r2SCAN meta-GGA predicts that Zr at the [1-100](11-22) STGB in hcp Ru (tilt axis [1-100], boundary plane (11-22)) (replacing the least crowded ruthenium atom, one solute atom for every 0.95 nm²) (remark: this method missed its lab check) has a segregation energy ΔE_seg from a bulk Ru substitutional site (negative if bound) of -0.58 eV.